Within PBE+U, Sr5Co2V3O14 [P-3m1] is found to have a formation energy from the elements of -2.69 eV atom⁻¹.